* GaN(10-10), with one NH2 on each top Ga and one H on each top N, band of the Hf-N stretch of NH bonded to Ga and Hf (mixed with the Ga-N stretch of NH bonded to Ga and Hf; one mode per cell) at the reacting site after the step N-H* + HfCl4 → N-HfCl3* + HCl, 1.0 nm² cell: PBEsol (remark: not checked against measurements; the product may have lower forms; rough, from few k-points) infrared intensity (per cell, summed over both in-plane directions) 91 km/mol
* amorphous In-Zn oxide (In:Zn = 1:2), O atom (bonded to 1 In and 3 Zn; 3.70 Å from the defect) at an O vacancy holding one H (charge -1; as H on metal; the missing O was bonded to 1 In and 3 Zn; nearest metals Zn at 1.9 Å, Zn at 2.1 Å, In at 2.3 Å, Zn at 2.4 Å and Zn at 2.8 Å): r2SCAN (remark: such values missed their lab check; a learned potential made the glass; it may ionize in a larger cell; metals trap two of the electrons, and in HSE06 such forms are almost never as stable as charge +1) quadrupole coupling C_Q of ¹⁷O 1.73 MHz, field-gradient asymmetry η 0.38
* hydroxylated bixbyite In<sub>2</sub>O<sub>3</sub>(111) (3.4 bridging OH per nm²) with adsorbed Si<sub>2</sub>H<sub>6</sub>, coverage 0.56 per nm², intact: r2SCAN+rVV10 (remark: at best metastable, as a reacted form is lower in r2SCAN+rVV10; a bond of the surface opens; some Bader basins are ill defined) net Bader charge on the adsorbate 0.18 e
* 2×2 Al adatom structure of clean AlN(000-1), reaction NH2N(CH3)2(g) → NH2* + N(CH3)2* (dissociative adsorption; NH2 goes to the N rest atom and N(CH3)2 to the Al adatom) at an adatom and the nearest rest atom (bare Al and bare N), 1.00 nm² cell: r2SCAN+rVV10 (remark: not checked against measurements; a state may be no true minimum) reaction energy (from the separated reactants to the product) -2.57 eV
* (0001) surface of β-Si<sub>3</sub>N<sub>4</sub> with NH<sub>2</sub> and NH coverages of 6.0 and 6.0 nm⁻², C atom (in a molecule with no bond to the surface; bonded to 3 C and Hf; one of 2 alike) of intact adsorbed Hf(MeCp)2Me(OMe), coverage 0.67 per nm²: r2SCAN ΔSCF on r2SCAN+rVV10 geometries (remark: its lab check passed, but had no case like this) core-level C 1s binding energy (from the vacuum level of the adsorbate-free surface, calibrated to one measured line) 288.98 eV
* interstitial O atom in the vicinity of the a-Al<sub>2</sub>O<sub>3</sub>/a-SiO<sub>2</sub> interface, 2.0 Å into the amorphous Al2O3 from interface 1, bonded to 1 Al + 1 O at charge +1, bonded to 3 Al at charge -2: HISS (remark: one site in one model; includes a wider rearrangement of the stack; not converged with the cell's size; its depth differs with its charge; the same calculation in HSE06 missed its lab check) effective correlation energy U (charge 0) 1.05 eV, effective correlation energy U (charge -1) -0.28 eV
* reaction CO* → C* + O* on Si-terminated NbSi<sub>2</sub>(10-12) precovered with 13.7 Si per nm², 1.53 nm² cell: harmonic transition-state theory on rev-vdW-DF2 (remark: this method missed its lab check on clean surfaces' barriers; the surface itself rearranges; the layer has a lower arrangement that the search missed) log10 of the forward rate constant in s⁻¹ (200 °C) 4.5, log10 of the forward rate constant in s⁻¹ (300 °C) 6.0, log10 of the forward rate constant in s⁻¹ (400 °C) 7.1
* diamond cubic Si (Fd-3m), Sn on Si's site next to Zn on Si's site, net spin 1 μB at charge -1 and 0 μB at charge -2: HSE06 (remark: such values missed their lab check) relaxation energy (charge -1, from the geometry of charge -2) 0.14 eV, Huang Rhys factor (charge -1, from the geometry of charge -2) 6.2, effective phonon energy (charge -1, along the -1/-2 configuration coordinate) 22 meV, relaxation energy (charge -2, from the geometry of charge -1) 0.14 eV, Huang Rhys factor (charge -2, from the geometry of charge -1) 6.1, effective phonon energy (charge -2, along the -1/-2 configuration coordinate) 24 meV
* a-SiO<sub>2</sub> terminated by OH at an areal density of 4.1 nm⁻², band of the antisymmetric C-H stretch of CH3 bonded to C (2 modes per cell) at the reacting site after the step (O)2Hf(NEtMe)2* + H2O → (O)2Hf(NEtMe)(OH)* + HNEtMe (earlier: Hf(NEtMe)4 binds at O-H and loses NEtMe as HNEtMe, then the grafted group loses NEtMe as HNEtMe to another O-H), 1.5 nm² cell: PBEsol (remark: not checked against measurements; one small patch, and a learned potential made the glass; the product may have lower forms) infrared intensity (per cell, field normal to the surface) 4.9 km/mol
* gas-phase oxidative addition Rh(EtCp) + HF → RhH(EtCp)F: ωB97M-V//ωB97X-D3(BJ) Eckart tunneling factor at the highest transition state (100 °C, singlet path) 1.6, Eckart tunneling factor at the highest transition state (200 °C, singlet path) 1.4, Eckart tunneling factor at the highest transition state (300 °C, singlet path) 1.2, Eckart tunneling factor at the highest transition state (400 °C, singlet path) 1.2
* Zn-decorated (11-24)[1-100] symmetric tilt grain boundary in hcp Ru, substituting for Ru, 1.55 solute atoms per nm²: PBEsol + Landauer transport (remark: the same calculation in r2SCAN missed its lab check on pure metals' clean boundaries; may not be converged) specific resistance added to the clean boundary's -0.062 fΩ m², specific resistance 0.680 fΩ m², mean electron reflection probability 54.4 %, Landauer conductance per area 0.8003 ×10¹⁵ S/m²
* amorphous In-Ga-Zn-O (In:Ga:Zn = 5:1:3), O atom (neighbours Zn at 1.90 Å (which has 4 O), Zn at 2.01 Å (4 O), Zn at 2.03 Å (4 O), In at 2.29 Å (5 O); 3.36 Å from the defect) at an O vacancy (charge +2; the missing O was bonded to 2 In and 2 Zn; nearest metals In at 2.1 Å, Zn at 2.4 Å, In at 2.6 Å, Zn at 2.8 Å and Zn at 2.8 Å): LAK on r2SCAN geometries (remark: such values missed their lab check; a learned potential made the glass; includes a lasting rearrangement of the glass) quadrupole coupling C_Q of ¹⁷O 4.01 MHz, field-gradient asymmetry η 0.70